Calculated properties

Ga2ZnZr (P4/mmm, tetragonal)
functional: PBEsol+SOC
mean density of states in a window of roughly ±0.2 eV centred on EF: 0.262 states/eV per atom
Fermi-surface average of vF: 8.466 10⁵ m/s

In2Ru (Fddd, orthorhombic), at 3 GPa
functional: LDA
mean density of states in a window of roughly ±0.2 eV centred on EF: 0.123 states/eV per atom

Ga2SeY2 (R-3m, rhombohedral)
functional: r²SCAN
mean density of states in a window of roughly ±0.2 eV centred on EF: 0.216 states/eV per atom
ħω_p (directional average): 2.838 eV
basal-plane Drude plasma energy ħω_p: 2.599 eV
c-axis Drude plasma frequency: 3.263 eV
orientation-averaged ρλ product: 38.38 10⁻¹⁶ Ω m²
basal-plane resistivity scaling figure of merit (ρ0λ): 46.16 10⁻¹⁶ Ω m²

In3La3Rh2 (P-62m, hexagonal)
functional: TM
mean density of states in a window of roughly ±0.2 eV centred on EF: 0.711 states/eV per atom

FeGa5La (P4/mmm, tetragonal), on the lattice of ScFeGa5
functional: r2SCAN+rVV10
mean density of states in a window of roughly ±0.2 eV centred on EF: 0.433 states/eV per atom

δ1-molybdenum mononitride, +2.25% shear strain between [1-100] and [11-20]
functional: SCAN+rVV10
mean density of states in a window of roughly ±0.2 eV centred on EF: 0.524 states/eV per atom
Fermi-surface average of vF: 6.583 10⁵ m/s
strain-induced change in total energy: 3.735 meV/atom
shear stress component: 5.256 GPa

Cr2Pd (P4/nmm, tetragonal), at 2 GPa
functional: HSE06
mean density of states in a window of roughly ±0.2 eV centred on EF: 0.518 states/eV per atom

RhTi2 (I4/mmm, tetragonal), -1% biaxial strain in the (100) plane
functional: SCAN+rVV10
mean density of states in a window of roughly ±0.2 eV centred on EF: 0.415 states/eV per atom
Fermi-surface average of vF: 4.369 10⁵ m/s
strain-induced change in total energy: 3.087 meV/atom
average in-plane normal stress (+ tensile, − compressive): -3.294 GPa

CaAuGe (P63/mmc)
functional: vdW-DF-cx
mean density of states in a window of roughly ±0.2 eV centred on EF: 0.684 states/eV per atom

AgNi2VS4 (P-42m), +2.4% uniaxial strain along [110]
functional: PBEsol
mean density of states in a window of roughly ±0.2 eV centred on EF: 0.815 states/eV per atom
spin polarization near the Fermi level: -37.35 %
largest atomic spin magnetic moment: 0.469 μB
strain-induced change in total energy: 1.361 meV/atom
uniaxial stress (tension positive): 0.932 GPa

ordered ScSe0.5Te0.5 (R-3m, rhombohedral)
functional: HISS
mean density of states in a window of roughly ±0.2 eV centred on EF: 0.406 states/eV per atom
Fermi-surface average of vF: 4.060 10⁵ m/s

In3AlN2SbP (Cm)
functional: optB88-vdW
mean density of states in a window of roughly ±0.2 eV centred on EF: 0.110 states/eV per atom

AlAs2B4Sb3 (Imm2, orthorhombic), +0.75% uniaxial strain along [001]
functional: PBEsol
mean density of states in a window of roughly ±0.2 eV centred on EF: 0.091 states/eV per atom
strain-induced change in total energy: 0.394 meV/atom
uniaxial stress (tension positive): 0.966 GPa

B2Pt6Sr (P6/mmm, hexagonal)
functional: r²SCAN
mean density of states in a window of roughly ±0.2 eV centred on EF: 0.257 states/eV per atom

BaLaO6Sn2 (Fm-3m, cubic)
functional: PBEsol
remark: doubtful: the average over energy may be far from the value at the Fermi level itself, and can even change the other way
mean density of states in a window of roughly ±0.2 eV centred on EF: 1.936 states/eV per atom

ordered Hf0.25Ti0.75C (Pm-3m, cubic)
functional: LDA
mean density of states in a window of roughly ±0.2 eV centred on EF: 0.143 states/eV per atom

Hf2PdGa (Fm-3m)
functional: r²SCAN
mean density of states in a window of roughly ±0.2 eV centred on EF: 1.178 states/eV per atom
ħω_p (directional average): 3.903 eV
orientation-averaged ρλ product: 9.263 10⁻¹⁶ Ω m²

Fe2CrCSn (P4/mmm), -3% uniaxial strain along [001]
functional: r2SCAN+SOC
mean density of states in a window of roughly ±0.2 eV centred on EF: 0.728 states/eV per atom
largest atomic spin magnetic moment: 2.272 μB
maximum absolute m_orb over all atomic sites: 0.042 μB

GaNPSb (P3m1, trigonal), on the lattice of GaAlNP
functional: MS2
mean density of states in a window of roughly ±0.2 eV centred on EF: 0.215 states/eV per atom

ordered Sn0.125Si0.875 (P3m1, trigonal), -0.8% uniaxial strain along [1-100]
functional: GFN1-xTB (tight binding)
mean density of states in a window of roughly ±0.2 eV centred on EF: 0.107 states/eV per atom
strain-induced change in total energy: 0.509 meV/atom
uniaxial stress (tension positive): -0.776 GPa

BaPdSiZn2 (I4mm, tetragonal), +1.5% shear strain between [110] and [001]
functional: rVV10
mean density of states in a window of roughly ±0.2 eV centred on EF: 0.469 states/eV per atom
strain-induced change in total energy: 0.459 meV/atom
shear stress component: 0.463 GPa

Ti2Nb5 (R-3m)
functional: r²SCAN
mean density of states in a window of roughly ±0.2 eV centred on EF: 1.405 states/eV per atom

AgGa2LaPd (I-4m2, tetragonal)
functional: HSE06
remark: doubtful: it relaxed to a cell whose proportions differ from the given one's by over 8%
mean density of states in a window of roughly ±0.2 eV centred on EF: 0.493 states/eV per atom

HgS (Fm-3m), on the lattice of PbS
functional: rVV10
mean density of states in a window of roughly ±0.2 eV centred on EF: 0.706 states/eV per atom
Fermi-surface average of vF: 4.000 10⁵ m/s

HfLaP2 (R-3m, rhombohedral)
functional: HSE06
mean density of states in a window of roughly ±0.2 eV centred on EF: 0.309 states/eV per atom
Fermi-surface average of vF: 7.701 10⁵ m/s

LaFe2Si2 (I4/mmm)
functional: optB86b-vdW
mean density of states in a window of roughly ±0.2 eV centred on EF: 0.687 states/eV per atom

MoN4Zr3 (Pmm2, orthorhombic)
functional: r²SCAN
mean density of states in a window of roughly ±0.2 eV centred on EF: 0.422 states/eV per atom

YZrBi (P4/nmm)
functional: HSE06
mean density of states in a window of roughly ±0.2 eV centred on EF: 0.672 states/eV per atom
isotropic shear modulus μ (Hill approximation): 38.47 GPa
Hill-averaged Young's modulus: 99.58 GPa
C11: 105.2 GPa
C12: 73.29 GPa
C13: 54.84 GPa

InPd3 (Pm-3m, cubic), +0.8% uniaxial strain along [110]
functional: LDA
mean density of states in a window of roughly ±0.2 eV centred on EF: 0.852 states/eV per atom
Fermi-surface average of vF: 3.415 10⁵ m/s

Zr3CuPd2Al3 (P-62m)
functional: HSE06
mean density of states in a window of roughly ±0.2 eV centred on EF: 0.356 states/eV per atom

AuCoNi (I4mm, tetragonal)
functional: SCAN
mean density of states in a window of roughly ±0.2 eV centred on EF: 0.747 states/eV per atom
Fermi-surface average of vF: 3.619 10⁵ m/s
spin polarization near the Fermi level: -65.57 %
largest atomic spin magnetic moment: 1.928 μB

Al4CdPdY2 (Amm2, orthorhombic)
functional: OFR2
mean density of states in a window of roughly ±0.2 eV centred on EF: 0.384 states/eV per atom